First-principles data

[PBEsol] Ta2NbCN2 [No. 6]: atomic volume = 11 Å^3/atom
[PBEsol] B7N6As [No. 160]: atomic volume = 7 Å^3/atom